DFT results

[DFT-PBEsol] erbium-doped Hf0.5Zr0.5O2, monoclinic P21/c polymorph, 6.25% cation-site substitution, 1.56% of O sites vacant as compensation, epitaxially strained to the (001) plane of the polar phase at 0% biaxial strain, in its own lowest-energy orientation, single Hf15Zr15Er2O63 SQS (remark: not checked against measurements): relative energy with respect to the ferroelectric Pca2_1 film = -38.6 meV per formula unit
[DFT (LDA)] antipolar orthorhombic (Pbca) HfO2 with Mg on 6.25% of the cation sites and compensating vacancies on 3.12% of the O sites, clamped to the polar phase's (111) plane at 0% biaxial strain, in its own lowest orientation, one quasi-random Hf30Mg2O62 cell (remark: not checked against measurements): relative energy with respect to the ferroelectric Pca2_1 film = -9.5 meV per formula unit
[LAK on r2SCAN geometries] amorphous 2:1:2 indium-gallium-zinc oxide, In atom (bonded to 5 O at 2.08 to 2.20 Å), quenched, defect-free, sample ID 5 (remark: such values missed their lab check, which had only other elements; a learned potential made the glass): ¹¹⁵In quadrupolar coupling constant C_Q = 125 MHz
[DFT-HSE06] monoclinic HfO2 in P2_1/c, Nb-Si pair (Nb_Hf–Si_Hf), charge -1, spin 1, about C1 symmetry, nucleus: Hf with 7 O at 2.05 to 2.27 Å, 3.46 Å from the atom with the most spin: spin density integrated over the atom's Voronoi cell = 0.006 electrons, d-projected spin magnetization within the atom's PAW sphere = 0.005 electrons
[r2SCAN-D4/SMD//B3LYP-D4] H3PO4-induced Si–O scission of SiF3-OSi(NH2)3 (SiON cluster model) in water, associative pathway, 3 additional explicit waters, etchant concentration 1 mol/L (remark: this method missed its lab check): effective activation Gibbs energy at 25 °C (maximum rise above the lowest preceding minimum, reactants included) = 28.0 kJ mol⁻¹, log10 of the pseudo-first-order Eyring rate constant per bond in s⁻¹ at 25 °C and 1 mol/L etchant = 7.9
[DFT-r2SCAN] an O vacancy near the interface of SiO2 on Si0.75Ge0.25(001) strained to Si, 5.7 Å into the amorphous SiO2 from interface 1, total charge 0, reaction: Si-Si + HCl → Si-Cl + H-Si (remark: one path at one site in one model; an end point may not be fully relaxed; may include a change elsewhere in the stack; more than one step, with one saddle converged; not checked against measurements): barrier height for the reverse reaction = 2.67 eV
[LAK on r2SCAN geometries] AlSb (F-43m) with Mg on 1.56% of the Al sites (2.7×10²⁰ cm⁻³), periodic array of neutral dopants, at the undoped r2SCAN+rVV10 lattice, no spin-orbit coupling (remark: not checked against measurements): Fermi level position below the valence band maximum = 0.108 eV, Fermi level position below the conduction band minimum = 1.727 eV
[DFT-r2SCAN] Al5W in P6_322, O-vacancy pair (O_i–V_Al), vacancy on the 2d Al site, in a hole beside the vacant site (remark: probably only metastable against splitting into two defects): defect relaxation volume (216-site supercell) = 5.8 Å3, nearest defect atom–Al distance = 1.77 Å, O defect to vacant-site-center distance = 2.20 Å
[rev-vdW-DF2] reaction SiClF* → SiCl* + F* on Si-terminated ZrSi2(021) (axes c < a < b) (remark: this method missed its lab check): activation energy from the adsorbed reactant = 0.58 eV
[r2SCAN molecular dynamics] β-Si3N4(0001) with 6.0 NH2/nm² and 6.0 NH/nm² after substituting F for 4.0 NH2/nm², one impact of a neutral 25 eV Ar atom, incident along the normal, aimed at a point 0.1 Å from the highest Si atom, on a line that passes 0.54 Å from H 0.8 Å above the top and 0.95 Å from N at the top, slab at 0 K, at the moment of the greatest force on the projectile (remark: the total energy wasn't well conserved; one trajectory, not a mean): projectile kinetic energy Ek = 3.28 eV
[r2SCAN+rVV10] wurtzite-type Al0.86Sc0.14N(0001) capacitor with Ta-terminated TaN(111) electrodes at zero bias, 8 cation monolayers, alloy ordered with zigzag chains of the minor cation, misfit taken up by straining the rocksalt TaN, atomically abrupt interfaces, no domain walls, numbering starts at the interface with negative polarization charge (remark: not checked against measurements; an electrode reconstructed): out-of-plane component of the cation–anion relative polar displacement for cation layer 1 = 0.53 Å, out-of-plane component of the cation–anion relative polar displacement for cation layer 2 = 0.56 Å, out-of-plane component of the cation–anion relative polar displacement for cation layer 3 = 0.56 Å, out-of-plane component of the cation–anion relative polar displacement for cation layer 4 = 0.56 Å, out-of-plane component of the cation–anion relative polar displacement for cation layer 5 = 0.56 Å, out-of-plane component of the cation–anion relative polar displacement for cation layer 6 = 0.56 Å
[DD-PBE0 on HSE06 geometries] Si2N2O in Cmc21, N on O's site next to N on O's site, charge +1, spin 1/2, about Cs symmetry, nucleus: Si with 1 O at 1.62 Å and 3 N at 1.72 to 1.75 Å, 5.59 Å from the atom with the most spin, mean of 2 alike (remark: the isotropic part lacks core polarization): Fermi-contact hyperfine coupling a for silicon-29 = -1.50 MHz, anisotropic part b of the silicon-29 hyperfine interaction (where A∥ = a + 2b) = -0.20 MHz